reaction RhCp(CO)2* → Rh(cyclo[CCHCHCHCH])(CO)2* + H* on Rh(111) precovered with 3.8 NH per nm², periodic surface cell of 1.57 square nanometres
functional: rev-vdW-DF2
C-H bond length in the transition state (breaking bond): 1.58 Å
rigid-slab imaginary frequency at the first-order saddle point, given as a positive number: 699 cm-1
transition-state net Bader charge of the adsorbate: -0.42 e
ZPE correction to Ea,fwd: -0.18 eV

the reaction N(CH3)3* → CH3N(CH2)CH3* + H* on Mo(110)
functional: rev-vdW-DF2
C-H bond length in the transition state (breaking bond): 1.49 Å
rigid-slab imaginary frequency at the first-order saddle point, given as a positive number: 1143 cm-1
transition-state net Bader charge of the adsorbate: -0.34 e
ZPE correction to Ea,fwd: -0.18 eV